DFT results

Crystal & Case & Theory & Remark & Result \\
\hline
conversion of adsorbed CH₃OH to adsorbed CH₃O plus adsorbed hydrogen on Ru(0001) covered beforehand by 1.3 DMBD per nm² & 1.59 nm² cell, dmbd: 2,3-dimethylbutadiene & harmonic transition-state theory on r2SCAN+rVV10//rev-vdW-DF2 & the same calculation in rev-vdW-DF2 missed its lab check on clean surfaces' barriers; any barrier to entering the layer is left out & log10 of the reaction probability per collision from the gas (300 °C, if the layer doesn't block it) -0.6 \\
CH₃ loss from Al(CH₃)₃* to give Al(CH₃)₂* and CH₃* on Rh(211) with a pre-existing adlayer of 7.5 CH₃ per nm² & slab cell with a surface area of 1.07 nm² & harmonic transition-state theory on rev-vdW-DF2 & this method missed its lab check on clean surfaces' barriers; the layer rearranges into a higher form than its reference, and a lower one may exist; may be too fast, as any rise to the separated fragments isn't counted & log10 of the reaction probability per collision from the gas (300 °C, if the layer doesn't block it) -12.4 \\
HCOOH(ads) → HCOO(ads) + H(ads) on Ir(111) at a CH₂CHCH₂ precoverage of 2.9 nm⁻² & slab cell with a surface area of 1.03 nm² & harmonic transition-state theory on r2SCAN+rVV10//rev-vdW-DF2 & the same calculation in rev-vdW-DF2 missed its lab check on clean surfaces' barriers; any barrier to entering the layer is left out & log10 of the reaction probability per collision from the gas (300 °C, if the layer doesn't block it) 0.0 \\
reaction TiCl4* → TiCl3* + Cl* on Al-terminated γ-TiAl(110) precovered with 3.7 CH3CH(CH2)CH3 per nm² & slab cell with a surface area of 1.37 nm² & harmonic transition-state theory on r2SCAN+rVV10//rev-vdW-DF2 & the same calculation in rev-vdW-DF2 missed its lab check on clean surfaces' barriers; the barrier may be too high, as the path starts above the reactants' lowest state; the surface itself rearranges; the layer rearranges into a higher form than its reference, and a lower one may exist; may include a further rebuilding of the surface; any barrier to entering the layer is left out; the slab's lower magnetic state isn't used; may be too fast, as any rise to the separated fragments isn't counted & log10 of the reaction probability per collision from the gas (300 °C, if the layer doesn't block it) -2.2 \\
dissociation of adsorbed HCOOH into adsorbed CHOH and O on I-precovered Mo(110) (5.3 I atoms per nm²) & slab cell with a surface area of 1.12 nm² & harmonic transition-state theory on optB88-vdW//rev-vdW-DF2 & the same calculation in rev-vdW-DF2 missed its lab check on clean surfaces' barriers; any barrier to entering the layer is left out & log10 of the reaction probability per collision from the gas (300 °C, if the layer doesn't block it) 0.0 \\
surface reaction SiH₂I₂(ad) → SiHI₂(ad) + H(ad) on the Si termination of tetragonal WSi₂(112) in the presence of preadsorbed Si (14.5 atoms per nm²) & slab cell with a surface area of 1.24 nm² & harmonic transition-state theory on RPBE//rev-vdW-DF2 & the surface itself rearranges; the layer rearranges into a lower form than its reference; the search may have missed a lower arrangement of the layer & log10 of the reaction probability per collision from the gas (300 °C) -9.5 \\
the reaction AlH3(N(CH3)3)* → AlH3* + N(CH3)3* on Al-terminated RuAl(100) precovered with 2.5 Me-amd per nm² & 1.61 nm² cell, Me-amd: N,N'-dimethylacetamidinate & harmonic transition-state theory on RPBE//rev-vdW-DF2 & any barrier to entering the layer is left out; only an estimate, as no saddle converged; may be too fast, as any rise to the separated fragments isn't counted & log10 of the reaction probability per collision from the gas (300 °C, if the layer doesn't block it) -6.6 \\
the reaction Si3H8* → SiH3SiH2SiH2* + H* on Si-terminated NiSi2(111) precovered with 1.7 PF3 per nm² & 1.15 nm² cell & harmonic transition-state theory on RPBE//rev-vdW-DF2 & only an estimate, as no saddle converged & log10 of the reaction probability per collision from the gas (300 °C, if the layer doesn't block it) -12.8 \\
CoH(PF₃)₄* ⟶ CoH(PF₃)₃* + PF₃* on Co/Si-terminated CoSi(100) with a N(CH₃)₂ areal density of 2.6 per nm² & slab cell with a surface area of 1.56 nm² & harmonic transition-state theory on r2SCAN+rVV10//rev-vdW-DF2 & the same calculation in rev-vdW-DF2 missed its lab check on clean surfaces' barriers; the energy of spin polarization is rev-vdW-DF2's; only an estimate, as no saddle converged; the slab's lower magnetic state isn't used; may be too fast, as any rise to the separated fragments isn't counted & log10 of the reaction probability per collision from the gas (300 °C, if the layer doesn't block it) -9.0 \\
decomposition of SiH₂Cl₂* into SiHCl₂* and H* over Si-terminated C54 TiSi₂(111) with CH₃ preadsorbed at 10.3 × 10¹⁴ cm⁻² & slab cell with a surface area of 1.36 nm² & harmonic transition-state theory on r2SCAN+rVV10//rev-vdW-DF2 & the same calculation in rev-vdW-DF2 missed its lab check on clean surfaces' barriers; the layer has a lower arrangement that the search missed; the surface itself rearranges; counts from the reactant's rearranged layer; may include a further rebuilding of the surface; the barrier may be too low, as DFT didn't follow the whole path & log10 of the reaction probability per collision from the gas (300 °C, if the layer doesn't block it) -17.7 \\